First-principles data

Q: What does HSE06 give for Tl4Au6Se5 (P31m, No. 157)?
A: The computed smallest valence-to-conduction band separation at the same k-point is 1.70 eV and the computed energy gap including spin-orbit interaction is 1.42 eV.

Q: What does evGW0 give for Ag24TeS7F8 (R3, No. 146)?
A: The computed bandgap is 1.0 eV.

Task: estimate the r2SCAN+rVV10 result for a neutral oxygen monovacancy in AgC2S2O6F6 (P-1, No. 2).
Answer: total magnetic moment change ΔM upon vacancy formation 0.00 μB

Task: estimate the r²SCAN result for the CaAcAl(21-30) surface (P63/mmc, No. 194).
Answer: specific surface energy 0.9 J m⁻²

Q: What does r2SCAN+rVV10 give for Lu(ClO4)3·3H2O (P-1, No. 2)?
A: The heat of formation is -0.8 eV per atom.

Task: estimate the r2SCAN+rVV10 result for Ca4ZnO5 (R-3m, No. 166).
Answer: density 3.99 g/cm3, energy above the lowest-energy combination of other phases 48 meV/atom and E_coh 5.39 eV per atom

Task: estimate the r2SCAN+rVV10 result for KTlCO3 (C2/c, No. 15).
Answer: cell volume per atom 16 Å3/atom

Task: estimate the r2SCAN+rVV10 result for telluronevskite (Bi3TeSe2) (P-3m1, No. 164).
Answer: cell volume per atom 32 Å3/atom

Task: estimate the HSE06 result for Sr7NiTi6Ir2O24 (P1).
Answer: largest atom-resolved magnetic moment 1.65 μB, volume magnetization μ0M 0.00 T and E(lowest non-FM order) − E(FM) -2 meV per magnetic atom

Q: What does PBEsol+DMFT at 600 K, paramagnetic give for Sr2FeIrO6 (P-1, No. 2) (double counting: following, kelvin: 600)?
A: The band gap of the paramagnetic state from DMFT is 0.0 eV, the maximum persistent local magnetic moment along one axis in the paramagnetic state (DMFT) is 4.56 μB and the maximum root-mean-square z component of the instantaneous local moment in DMFT is 4.61 μB.

Task: estimate the r²SCAN result for the MgAl(HPO4)(PO4)·2H2O(001) surface (P21, No. 4).
Answer: ionization potential 8.1 eV

Q: What does HSE06 give for K2LiAlP2 (Ibam, No. 72)?
A: The computed bandgap is 2.6 eV.

Q: What does the study of adsorption in HSE06 (starting from r2SCAN's structures) give for the (010) surface of YScO2(O2) (Cm, No. 8)?
A: The DFT-HSE06 adsorption energy of atomic fluorine is -0.09 eV.

Task: estimate the r2SCAN+rVV10 result for scheelite ZrGeO4.
Answer: density 6.06 g/cm3, energy above the lowest-energy combination of other phases -15 meV/atom and E_coh 6.45 eV per atom

Task: estimate the RPBE result for the Cu2MgSiTe3Se(010) surface (Cm, No. 8).
Answer: DFT (RPBE) adsorption energy for H* 0.46 eV

Task: estimate the r2SCAN+rVV10 result for kesterite Cu2ZnGeS4 (I-4, No. 82).
Answer: magnetization M 0.0 μB/atom